Calculated properties

At the DFT (r2SCAN) level, Cl substituting for Al at the Σ3 (111)[1-10] symmetric tilt grain boundary in RhAl with the CsCl structure (solute coverage of one atom per 0.61 nm²) (remark: not checked against measurements) shows a segregation energy at the most stable site, relative to a substitutional site in bulk RhAl (negative = favorable segregation) of -1.69 eV.